DFT results

Within r2SCAN meta-GGA, an O atom (bonded to 3 In at 2.06 to 2.10 Å) in low-density amorphous structure of InGaZnO₄ at 4.75 grams per cubic centimetre (sample 1, generated by quenching, no defect introduced) (remark: such values missed their lab check; a learned potential made the glass) is found to have a C_Q(¹⁷O) of 3.86 MHz and an electric-field-gradient (EFG) asymmetry η of 0.88.